{"compound": "Y8SiBi3Te4", "space_group": "R-3m", "system": "neutral Y vacancy (next to 3 Bi and 3 Te), 32-atom cell", "method": "HISS", "D(E) averaged from about 0.4 eV below to about 0.4 eV above EF [states/eV per atom]": 0.222}
{"compound": "Ca2NiZn7", "space_group": "P-4m2", "method": "HSE06", "remark": "doubtful", "D(E) averaged from about 0.4 eV below to about 0.4 eV above EF [states/eV per atom]": 0.343}
{"compound": "Fe6NiPt5", "space_group": "#71", "system": "neutral V_Pt center (site 3 of 3), cell size N_atoms = 36", "method": "BEEF-vdW", "D(E) averaged from about 0.4 eV below to about 0.4 eV above EF [states/eV per atom]": 0.765, "near-EF spin polarization [%]": -45.16, "total magnetization of the cell [μ_B]": 58.15, "maximum local spin moment [μ_B]": 2.894}
{"compound": "GaMg3", "space_group": "#166", "system": "neutral V_Mg center (site 1 of 2), cell size N_atoms = 32", "method": "BEEF-vdW", "D(E) averaged from about 0.4 eV below to about 0.4 eV above EF [states/eV per atom]": 0.380}
{"compound": "AlMoN2Ta2", "space_group": "#129", "system": "neutral C_i center, cell size N_atoms = 48", "method": "r²SCAN+D3(BJ)-ATM+SOC", "D(E) averaged from about 0.4 eV below to about 0.4 eV above EF [states/eV per atom]": 0.315}
{"compound": "C6Hf2NbTa3", "space_group": "#2", "system": "neutral C_i center, cell size N_atoms = 24", "method": "r²SCAN+SOC", "D(E) averaged from about 0.4 eV below to about 0.4 eV above EF [states/eV per atom]": 0.275}
{"compound": "Ba2Ga4Ge3Zn", "space_group": "#115", "system": "neutral Zn_Ge center (4-fold site), cell size N_atoms = 30", "method": "PBEsol", "D(E) averaged from about 0.4 eV below to about 0.4 eV above EF [states/eV per atom]": 0.306}
{"compound": "FeLaSi3", "space_group": "#107", "system": "neutral V_La center, cell size N_atoms = 25", "method": "PBEsol", "remark": "doubtful: the average over energy may be far from the value at the Fermi level itself, and can even change the other way", "D(E) averaged from about 0.4 eV below to about 0.4 eV above EF [states/eV per atom]": 0.577}
{"compound": "Hf2N4NbV", "space_group": "#8", "system": "neutral v_N center (next to 4 Hf, 1 Nb and 1 V), cell size N_atoms = 32", "method": "OFR2", "D(E) averaged from about 0.4 eV below to about 0.4 eV above EF [states/eV per atom]": 0.309}
{"compound": "Au4Cu5", "space_group": "#139", "method": "MS-B86bl", "D(E) averaged from about 0.4 eV below to about 0.4 eV above EF [states/eV per atom]": 0.275}
{"compound": "Ba2CaSr", "space_group": "#8", "system": "Zr_Ca center, substituted fraction x = 1/9", "method": "rev-vdW-DF2", "remark": "doubtful: a missing or small moment may come from starting with too little spin, or none", "D(E) averaged from about 0.4 eV below to about 0.4 eV above EF [states/eV per atom]": 1.398}
{"compound": "AlCo2Si2", "space_group": "#164", "method": "PBEsol", "D(E) averaged from about 0.4 eV below to about 0.4 eV above EF [states/eV per atom]": 0.331}